DFT results

We ran r²SCAN on an AgPSe(010) slab in Pnma (top layer half a layer of AgPSe, then AgPSe) and found that its directionally averaged tensile surface stress is 0.4 N/m.
When O_S in S2Sn in Fd-3m (at the allowed chemical potentials that minimize its formation energy) is calculated with r²SCAN with HSE06 band edges, the defect formation energy with EF halfway between the VBM and CBM is 0.69 eV.
We ran r²SCAN on a CuLa2Pt(010) slab in Pmc21 (top layer half a layer of LaCu, then LaCu) and found that its workfunction is 2.73 eV.
We ran r²SCAN on the (001) surface of YCoSi2 in Cmcm (ending in YCoSi2 over YCoSi2) and found that its directionally averaged tensile surface stress is 2.3 N/m.